Within optB88-vdW//rev-vdW-DF2, the reaction SiH2I2* → SiH2I* + I* on Si-terminated MnP-type RhSi(011) (axes b < a < c) precovered with 8.2 I per nm² (1.58 nm² cell) (remark: not checked against measurements; the layer rearranges into a higher form than its reference, and a lower one may exist; an adsorbed state may be short-lived) is found to have a surface reaction energy ΔE, each adsorbate in its own cell of 1.88 eV. CH2CHC* → CHCHC* + H* on Pt(111) was studied in optB88-vdW//rev-vdW-DF2 (remark: not checked against measurements), where its surface reaction energy ΔE, each adsorbate in its own cell equals 0.50 eV. the dissociation of adsorbed SiH2I2 into adsorbed SiHI2 and H on the Si-terminated (111) surface of C54-phase TiSi2 with 8.8 preadsorbed Si atoms per nm² (supercell area of 1.36 nm²) was studied in rev-vdW-DF2 (remark: not checked against measurements), where its surface reaction energy ΔE, each adsorbate in its own cell equals -0.64 eV. Within optB88-vdW//rev-vdW-DF2, O atom transfer from adsorbed MoOBr3 to the Si-terminated Mo5Si3(110) surface, leaving MoBr3* (remark: this method puts whole depositions too far uphill) is found to have a surface reaction energy ΔE, each adsorbate in its own cell of -1.25 eV. the Langmuir–Hinshelwood step TiI* + H* → Ti* + HI* on the Si/Ti-terminated (0001) face of Ti5Si3 was studied in optB88-vdW//rev-vdW-DF2 (remark: this method puts whole depositions too far uphill; the program warned about an electronic state), where its surface reaction energy ΔE, each adsorbate in its own cell equals 3.09 eV. The etch step H(g) → H (on its neighbour Si), with the surface's Ge-Si parted (the first reaction of H• near the Ge-Si dimer bond of (*Si)2(*SiH)GeH) on Si0.5Ge0.5(100)-(2×1) with one H per dimer atom (near the site: one Si atom starts bonded to H at 1.49, Ge at 2.38, Ge at 2.39, Ge at 2.44 Å, 1.22 nm² cell) was studied in HSE06-D3(BJ)//r2SCAN+rVV10 with a ωB97M-V cluster correction (remark: not checked against measurements; one random arrangement of the alloy), where its reaction energy ΔE_r from the isolated reactants to the product equals -1.23 eV. the reaction C6H6* → cyclo[CCHCHCHCHCH]* + H* on Ru/Si-terminated CsCl-type RuSi(110) precovered with 14.4 Si per nm² (supercell area of 0.97 nm²) was studied in r2SCAN+rVV10//rev-vdW-DF2 (remark: not checked against measurements; the surface itself rearranges), where its surface reaction energy ΔE, each adsorbate in its own cell equals 0.01 eV. HCHO* → CH2* + O* on Rh(111) at a MeCp precoverage of 1.9 nm⁻² (supercell area of 1.57 nm²) was studied in RPBE//rev-vdW-DF2 (remark: not checked against measurements), where its surface reaction energy ΔE, each adsorbate in its own cell equals -0.23 eV. Within PBE0-D3(BJ) on r2SCAN+rVV10 geometries, the reaction Zn-O + H2S → Zn-SH + H-O of one molecule with one Zn-O bond in amorphous InGaZnO4 (at one 1.92 Å bond picked as typical, with the attacked Zn bonded to 4 O, and the leaving O to 1 Ga, 1 Zn and 1 In at angles of 110° and 113° to the bond) (remark: the same calculation in r2SCAN+rVV10 missed its lab check on reaction energies; a learned potential made the glass; other bonds change too; the search is unsure in glasses with a metal) is found to have an E(product) − E(empty glass) − E(free molecule) of 0.81 eV. Within rev-vdW-DF2, the reaction Me-amd* + HI* → HMe-amd* + I* on Co(0001) (HMe-amd: N,N'-dimethylacetamidine, Me-amd: N,N'-dimethylacetamidinate) (remark: not checked against measurements) is found to have a surface reaction energy ΔE, each adsorbate in its own cell of -1.67 eV. Within RPBE//rev-vdW-DF2, the reaction HI* → H* + I* on Ru(0001) precovered with 3.1 Me-amd per nm² (1.59 nm² cell, Me-amd: N,N'-dimethylacetamidinate) (remark: not checked against measurements) is found to have a surface reaction energy ΔE, each adsorbate in its own cell of -1.59 eV. The etch step H2O2(g) → H2O (near the surface, with no covalent bond to it) + O (on the site's neighbour Si and a further Si), with the surface's Si-Si and P-Si parted (the first reaction of H2O2 near the Si-Si back bond of (*Si)2(*SiH)SiH; doped with P; P in place of a subsurface Si, two bonds from the site) on Si(100)-(2×1), with one H on each dimer atom (1.18 nm² cell) was studied in r2SCAN+rVV10 (remark: not checked against measurements; a state is metallic, and so sensitive to the k-mesh; for very heavy doping, and the dopant's effect is uncertain by about 0.1 eV), where its energy of the product state with respect to the non-interacting reactants equals -3.93 eV. Within optB88-vdW//rev-vdW-DF2, the reaction CH2C(O)CHC* → CH2CCHC* + O* on Al-terminated Ni2Al3(10-11) (remark: not checked against measurements) is found to have a surface reaction energy ΔE, each adsorbate in its own cell of -0.67 eV. The reaction O-Zr(NMe2)3* + O → O-Zr(NMe2)2(NMeCH2)* + OH (hydrogen abstraction by a radical; following O-H* + Zr(NMe2)4 → O-Zr(NMe2)3* + HNMe2; the grafted Zr is bonded to one O and one OH of the surface) on α-cristobalite SiO2(101) with 4.9 single silanols per nm² (1.63 nm² cell) was studied in rev-vdW-DF2//r2SCAN+rVV10 (remark: not checked against measurements; the starting surface has a lower form), where its ΔE_rxn from the separated reactants to the separated products, at the most favourable site found equals -0.86 eV. The ligand transfer Cl* + Hdmae → dmae* + HCl (dmae = 2-dimethylaminoethoxide), which hands dmae to a top Cu atom (originally bonded to 3 Cl) on (110) surface of CuCl (1.60 nm² supercell) was studied in ωB97M-V//r2SCAN+rVV10 (remark: not checked against measurements; the whole slab distorted, so it may not be the real surface), where its energy of reaction from isolated reactants to desorbed products, with the surface in its most stable structure found equals 0.38 eV. the reaction AlH(CH3)2* + Ti(CH3)Cl3* → AlH(CH3)2Cl* + Ti(CH3)Cl2* on Al-terminated Al3Ti(110) was studied in rev-vdW-DF2 (remark: this method puts whole depositions too far uphill), where its surface reaction energy ΔE, each adsorbate in its own cell equals 0.28 eV. The ligand transfer F* + SiHCl(CH3)2 → Cl* + SiHF(CH3)2, which hands Cl to a top Ga atom (originally bonded to 3 N and 3 F) on GaN(0001) with 0.75 ML F (relative to top-layer Ga) (1.40 nm² supercell) was studied in HSE06-D3(BJ)//r2SCAN+rVV10 (remark: not checked against measurements; other bonds change too; the polar slab has an unscreened field), where its ΔE (separated reactants → separated products) equals -0.71 eV and its desorption energy of the gaseous reaction product equals 1.33 eV. SiHCl* → SiH* + Cl* on Co/Si-terminated CoSi2(110) was studied in r2SCAN+rVV10//rev-vdW-DF2 (remark: not checked against measurements), where its surface reaction energy ΔE, each adsorbate in its own cell equals -0.63 eV. Within rev-vdW-DF2, the reaction AlCl3* + CuCl* → AlCl4* + Cu* on Al/Cu-terminated η2-CuAl(001) (axes b < c < a) (remark: this method puts whole depositions too far uphill) is found to have a surface reaction energy ΔE, each adsorbate in its own cell of 0.51 eV. Al(CH3CH(CH2)CH3)3Cl → Al(CH3CH(CH2)CH3)3 + Cl (all species adsorbed, RuAl(100), Al termination) was studied in rev-vdW-DF2 (remark: this method puts whole depositions too far uphill), where its surface reaction energy ΔE, each adsorbate in its own cell equals -0.09 eV. Within r2SCAN+rVV10, the reaction OH* + tBuOH → OtBu* + H2O (surface group's replacement) on hexagonal La2O3(0001) hydroxylated to 10.0 OH/nm² (1.20 nm² supercell) (remark: not checked against measurements; the product isn't quite the equation's) is found to have an energy of the separated products relative to the separated reactants of 0.00 eV, an energy change from separated reactants to products still adsorbed on the surface of -0.70 eV and an energy cost of desorbing the gaseous product from the surface of 0.71 eV. the bond scission of adsorbed Al(CH3)3Cl that gives Al(CH3)2Cl* and CH3* on the Al-terminated (100) surface of NiAl was studied in optB88-vdW//rev-vdW-DF2 (remark: this method puts whole depositions too far uphill; a bond is so stretched that an adsorbate may be little more than its pieces), where its surface reaction energy ΔE, each adsorbate in its own cell equals -0.83 eV. The reaction OH* + N2H4 → NHNH2* + H2O (surface group's replacement) on hydroxylated (0001) surface of wurtzite-type ZnO, bearing 5.6 bridging OH groups per square nanometre (1.08 nm² supercell) was studied in RPBE//r2SCAN+rVV10 (remark: not checked against measurements; the polar slab has an unscreened field), where its ΔE_rxn from the separated reactants to the separated products, at the most favourable site found equals -0.20 eV. the loss of one I atom from adsorbed MoO2I2 to the Mo(110) surface, leaving MoO2I* and I*, at a carbon precoverage of 8.9 atoms per nm² (supercell area of 1.12 nm²) was studied in optB88-vdW//rev-vdW-DF2 (remark: this method puts whole depositions too far uphill; the surface itself rearranges; the layer rearranges into a higher form than its reference, and a lower one may exist; it may split as it lands; the layer has a lower arrangement that the search missed; may include a further rebuilding of the surface), where its surface reaction energy ΔE, each adsorbate in its own cell equals -0.22 eV. Si3H8(ads) → SiH3SiH2SiH2(ads) + H(ads) on Ni-terminated δ-Ni2Si(100) (axes b < a < c), Cl-precovered at 5.7 nm⁻² (supercell area of 1.05 nm²) was studied in r2SCAN+rVV10//rev-vdW-DF2 (remark: not checked against measurements; an adsorbed state may be short-lived; it may split as it lands; an adsorbate has partly split), where its surface reaction energy ΔE, each adsorbate in its own cell equals -0.62 eV. the reaction Ta(CH3)2(NH2)Cl2* → Ta(CH3)2Cl2* + NH2* on N-terminated ε-TaN(10-11) was studied in r2SCAN+rVV10//rev-vdW-DF2 (remark: this method puts whole depositions too far uphill; a bond is so stretched that an adsorbate may be little more than its pieces), where its surface reaction energy ΔE, each adsorbate in its own cell equals -0.74 eV. The reaction P-O + HBr → P-Br + H-O of one molecule with one P-O bond in borophosphosilicate glass with three B and two P to 14 Si (modelled as Si28B6P4O75) (at one 1.56 Å bond picked as typical, with the attacked P bonded to 4 O, and the leaving O to 1 P and 1 Si at an angle of 138° to the bond) was studied in r2SCAN on r2SCAN+rVV10 geometries (remark: the same calculation in r2SCAN+rVV10 missed its lab check on reaction energies; the glass is a bond-switching model), where its E(product) − E(empty glass) − E(free molecule) equals 1.04 eV. Within HSE06-D3(BJ)//r2SCAN+rVV10, the etch step (*Sb)2(*SbH)GaBr → the surface without it + GaBr(g) (GaBr leaving; once the site has reacted with 1 HBr) on clean GaSb(110) surface (1.58 nm² supercell) (remark: not checked against measurements) is found to have a net reaction energy after product desorption of 2.46 eV and a desorption energy of the gaseous reaction product of 1.23 eV. Within r2SCAN+rVV10//rev-vdW-DF2, the reaction Hf(NH3)Cp2* → Hf(NH2)Cp2* + H* on Hf/N-terminated HfN(100) (remark: this method puts whole depositions too far uphill) is found to have a surface reaction energy ΔE, each adsorbate in its own cell of -1.31 eV. Within optB88-vdW//rev-vdW-DF2, the reaction Al(Me-amd)(CH3)* → Al(CH3)* + Me-amd* on Al/Cu-terminated θ-CuAl2(101) (Me-amd: N,N'-dimethylacetamidinate) (remark: this method puts whole depositions too far uphill) is found to have a surface reaction energy ΔE, each adsorbate in its own cell of 0.36 eV. The ligand transfer F* + Si(CH3)3(OCH3) → OCH3* + SiF(CH3)3, which hands OCH3 to a top Li atom (originally bonded to 5 F) on (100) surface of LiF (1.18 nm² supercell) was studied in ωB97M-V//r2SCAN+rVV10 (remark: not checked against measurements; a surface atom is also pulled from its site; the product has a lower form), where its ΔE (separated reactants → separated products) equals 2.59 eV and its desorption energy of the gaseous reaction product equals 1.04 eV. The reaction Cl* + H* → HCl (ligand's removal by adsorbed hydrogen; following HCl → Cl* + H*) on bare Cu(111) (0.88 nm² cell) was studied in r2SCAN+rVV10 (remark: not checked against measurements), where its energy of reaction to the separated products equals 1.67 eV, its reaction energy to the adsorbed products, before desorption equals 1.43 eV and its energy cost of desorbing the gaseous product from the surface equals 0.24 eV.